First-principles data

formula & symmetry & system & functional & remark & result & expt. \\
\hline
SrCaGa$_{4}$O$_{8}$ & #44 & neutral native Ca interstitial (Ca$_\text{i}$), 28-atom cell & HSE06 & - & computed widest band gap in the vicinity of the Fermi level 4.233 eV; computed gap between the highest occupied and lowest unoccupied levels 4.233 eV & - \\
RhCoP & #129 & (100) face, 14.0 Å film & r2SCAN & - & computed bandgap energy 0.00 eV & - \\
Y$_{3}$NiSn$_{5}$ & #157 & In atom occupying a Sn lattice site (In$_\text{Sn}$) (9-fold site), 1 in 15 & PBEsol & - & electronic density of states near the Fermi level (within about 0.4 eV) 0.599 states/eV per atom & - \\
CaZn$_{2}$Al$_{2}$ & #129 & (110) face, 6.2 Å film & r2SCAN & - & γ$_{surf}$ 1.11 J m-2 & - \\
Al$_{7}$N$_{4}$P$_{3}$ & #8 & O atom occupying a P lattice site (O$_\text{P}$) (site 3 of 3), 1 in 6 & r2SCAN & doubtful: a label or description may not fit the structure that was computed & ⟨d⟩ from the doped site to its 4 NNs 2.130 Å & - \\
ZnCrPO$_{5}$ & #2 & Cu atom occupying a Zn lattice site (Cu$_\text{Zn}$), 1 in 4 & HSE06 & - & computed widest band gap in the vicinity of the Fermi level 2.496 eV; computed gap between the highest occupied and lowest unoccupied levels 2.496 eV; M$_{tot}$ per cell 1 μ_B; max. atomic spin moment m$_{s}$ 2.533 μ_B & - \\
MgSc$_{3}$In$_{2}$ & - & film with its surfaces parallel to the (110) planes, about 8 Å thick, with Al for the outermost In & PBEsol & - & electronic density of states near the Fermi level (within about 0.2 eV) 1.282 states/eV per atom & - \\
Ti2W2C3 & C2/m & (001) surface, 10.3 Å film & PBEsol+DMFT & - & largest screened d-shell local moment in the paramagnetic phase 0.064 μ_B; highest instantaneous on-site magnetic moment of the d electrons 1.536 μ_B; mass enhancement factor 1.036 & - \\
CdI2-type silicon(IV) sulfide & - & Li atom occupying a Si lattice site (Li$_\text{Si}$), 1 in 9 & r2SCAN & - & computed widest band gap in the vicinity of the Fermi level 1.506 eV; computed gap between the highest occupied and lowest unoccupied levels 0.000 eV & - \\
La4AsTe3 & R-3m & (10-10) surface, 3.8 Å film & r2SCAN & - & γ$_{surf}$ 0.88 J m-2 & - \\
BiIn2GaS6 & P21/m & (010) surface, 7.6 Å film & r2SCAN & - & computed bandgap energy 2.37 eV & - \\
Ti$_{2}$InS & #160 & (11$\bar{2}$0) face, 10.0 Å film & PBEsol & - & electronic density of states near the Fermi level (within about 0.2 eV) 0.779 states/eV per atom & - \\
CoNi$_{2}$Sn$_{4}$ & #12 & (110) face, 3.8 Å film & r2SCAN & - & γ$_{surf}$ 1.02 J m-2 & - \\
Na$_{2}$NiSe$_{2}$ & #36 & - & MACE-MPA-0 (machine-learned potential) & - & G$_{H}$ 11.97 GPa; aggregate Young's modulus Y (VRH) 31.98 GPa; Γ-point frequency of the computational cell's topmost phonon branch 279.5 cm⁻¹; Poisson's ratio ν$_{H}$ in the Hill approximation 0.336; polycrystalline longitudinal sound velocity 3.477 km s⁻¹; transverse sound velocity v$_{t}$ of the polycrystalline aggregate 1.728 km s⁻¹ & - \\
Mg$_{2}$CdZnO$_{4}$ & #123 & neutral Mg vacancy (V$_\text{Mg}$) (site 1 of 2), 32-atom cell, from the pure elements & HSE06 & doubtful: it includes the strain energy of another functional's geometry & E$_{f}$ 8.71 eV & - \\
HgSbTeI & #8 & - & HSE06 & - & computed bandgap energy 1.39 eV & - \\
La3Y2ScO6 & C2/m & - & AM05 & doubtful: it includes the strain energy of another functional's geometry & E$_{form}$ -2.81 eV per atom & - \\
Ti$_{3}$Co$_{2}$Ni & #15 & - & MACE-MPA-0 (machine-learned potential) & - & G$_{H}$ 40.57 GPa; aggregate Young's modulus Y (VRH) 112.1 GPa; Γ-point frequency of the computational cell's topmost phonon branch 292.3 cm⁻¹; ΔE$_{mix}$ vs. Immm TiCo and Immm TiNi 4.593 meV per atom; Poisson's ratio ν$_{H}$ in the Hill approximation 0.382; polycrystalline longitudinal sound velocity 5.692 km s⁻¹ & - \\
chalcopyrite-ordered InGaAs$_{2}$ & - & - & HSEsol & - & computed minimum direct band gap 0.661 eV & Ga0.5In0.5As (alloy, F-43m): band gap = 0.75 eV \\
Ag2HgSnS2Se2 & C2 & Cl substituting for Se, 1 in 8 & r2SCAN & - & substitution energy -0.04 eV & - \\
Ru$_{2}$AlSi & #123 & Cu atom occupying a Ru lattice site (Cu$_\text{Ru}$), 1 in 16 & PBEsol & - & electronic density of states near the Fermi level (within about 0.4 eV) 0.311 states/eV per atom & - \\
Cr$_{4}$ZnC$_{2}$P & #187 & - & HISS & - & electronic density of states near the Fermi level (within about 0.2 eV) 0.399 states/eV per atom & - \\
chalcopyrite copper aluminum sulfide & - & - & WC & doubtful: it includes the strain energy of another functional's geometry & E$_{form}$ -0.85 eV per atom & - \\
Zr$_{3}$PtPd$_{2}$Al$_{3}$ & #189 & (10$\bar{1}$0) face, 11.9 Å film & PET-OMat-S (machine-learned potential) & - & γ$_{surf}$ 1.73 J m-2 & - \\
ScAgV$_{2}$O$_{7}$ & #5 & W atom occupying a vanadium lattice site (W$_\text{V}$), 1 in 6 & MS0 & - & M$_{tot}$ per cell 0.998 μ_B; max. atomic spin moment m$_{s}$ 0.914 μ_B & - \\
Ni$_{2}$PtAuBi$_{6}$ & #6 & - & r2SCAN & - & average bond length from Au to its 7 closest atoms 3.028 Å; average bond length from Pt to its 7 closest atoms 2.902 Å & - \\
niobium diarsenide (NbAs$_{2}$) & #12 & Al atom occupying an As lattice site (Al$_\text{As}$) (8-fold site), 1 in 24 & PBEsol & - & computed gap between the highest occupied and lowest unoccupied levels 0.000 eV & - \\
trirutile zinc tantalate & - & Nb atom occupying a Zn lattice site (Nb$_\text{Zn}$), 1 in 4 & HSE06 & doubtful: the cell isn't fully relaxed & substitution energy 0.21 eV & - \\
YFBr$_{2}$ & #71 & 2D sheet, 1 layer & HSEsol & - & conduction band minimum below the vacuum level 3.35 eV & - \\
NbNi$_{2}$Sn & #225 & Ga atom occupying a Sn lattice site (Ga$_\text{Sn}$), 1 in 8 & PBEsol & - & substitution energy -0.74 eV & - \\
TaMoRuPt & #47 & - & HSE06 & - & cell volume per atom 15.2 Å³/atom & - \\
Zr$_{4}$BN$_{2}$ & #63 & O atom occupying a N lattice site (O$_\text{N}$), 1 in 12 & HSE06 & - & substitution energy -1.59 eV & - \\